Simulation summary

r2SCAN+rVV10 run on Cu(H2PO2)2 (space group P21/c) (remark: the magnetic order is undecided) finished: site magnetic moment (max.) = 0.72 μB, magnetic polarization J = 0.10 T, energy of the lowest non-ferromagnetic order relative to the ferromagnetic state = 0.0 meV per magnetic atom